{"formula": "rhombohedral NpTlBr6", "sg": "R-3", "xc": "r²SCAN+rVV10 shifted to the HSE06 gap", "theoretical offset of the absorption onset above the band gap [eV]": 0.27, "direct absorption onset at α = 10 μm⁻¹ [eV]": 2.21, "linear absorption coefficient (direct transitions, 589 nm) [per μm]": 7.6, "ideal solar cell efficiency η (thickness L = 0.5 μm, direct absorption) [%]": 24.8}
{"formula": "CsK(BH4)2", "sg": "R-3m", "xc": "r²SCAN", "mn* parallel to the (001) plane [m_e]": 0.62, "me*[001] [m_e]": 0.68}
{"formula": "monoclinic Pb6S5", "sg": "C2/m", "xc": "r²SCAN+rVV10", "optical absorption per unit volume of a small spherical particle in water between 400 and 700 nm [μm²/μm³]": 8.1, "optical absorption per unit volume of a small spherical particle in water between 700 and 1350 nm [μm²/μm³]": 6.4}
{"formula": "tetragonal GaRh2Mg", "sg": "P4/mmm", "xc": "r²SCAN", "remark": "metallic, and in good metals electrons carry most of the heat", "ratio of bulk modulus to shear modulus": 1.81, "longitudinal sound velocity [km/s]": 5.64, "transverse speed of sound [km/s]": 3.19, "mean sound velocity vm [km/s]": 3.54, "ΘD [K]": 437, "minimum phonon thermal conductivity [W/m-K]": 1.1}
{"formula": "triclinic MgCr7S12O48", "sg": "P1", "xc": "r²SCAN+U", "occupation n_3d per Cr atom": 4.0, "occupied Cr 3d band centre relative to EF [eV]": -2.54, "occupation n_3p per S atom": 1.2, "occupied S 3p band centre relative to EF [eV]": -6.85, "occupation n_2p per O atom": 4.9, "occupied O 2p band centre relative to EF [eV]": -3.58}
{"formula": "monoclinic Cs3HIF", "sg": "P2_1/m", "xc": "r²SCAN+SOC", "valence-band spin splitting [meV]": 0.00, "valence-band linear Rashba/Dresselhaus spin-splitting coefficient [eV Å]": 0.00, "energy separation of the spin-split conduction bands [meV]": 0.00, "spin-splitting coefficient α for conduction electrons [eV Å]": 0.00}
{"formula": "orthorhombic Ga2PdCa3", "sg": "Pnma", "xc": "r²SCAN", "nearest-neighbour Pd–Ga distance [Å]": 2.56, "nearest-neighbour Ca–Pd distance [Å]": 2.96}
{"formula": "monoclinic Fe2Y2C3", "sg": "C2/m", "xc": "r²SCAN", "plasma energy [eV]": 2.27, "vF,rms [×10⁵ m/s]": 2.32, "ρλ [×10⁻¹⁶ Ω m²]": 24.0, "lowest plasma frequency ωp [eV]": 1.50, "highest plasma frequency ωp in any direction [eV]": 2.84, "ρ × λ (best axis) [×10⁻¹⁶ Ω m²]": 15.6}
{"formula": "monoclinic NpYRb2Te4", "sg": "P2/m", "xc": "HSE", "theoretical smallest valence-to-conduction band separation at the same k-point [eV]": 1.84}
{"formula": "tetragonal Cs2BaO4", "sg": "I-42d", "xc": "r²SCAN", "E_above_hull [meV atom⁻¹]": 0.0, "atomization energy per atom [eV/atom]": 3.66, "D_calc [g/cm³]": 4.84}
{"formula": "tetragonal Ac3I2O10", "sg": "I4/mmm", "xc": "r²SCAN", "maximum ρλ over the transport axes [×10⁻¹⁶ Ω m²]": 251, "degree of spin polarization of the current [%]": -25}
{"formula": "trigonal Ni2PbRb3F9", "sg": "P-3m1", "xc": "r²SCAN+U", "mean Ni spin moment together with the spin it induces in its surroundings [Bohr magnetons]": 2}